First-principles data

Compound; Symmetry; System; Method; Wavenumber of the lowest-lying optical phonon at the Brillouin zone centre (negative if imaginary) [cm^-1]
AuAgCl6; #149; +2.25% shear strain between [0001] and [1-100]; r²SCAN; 46.91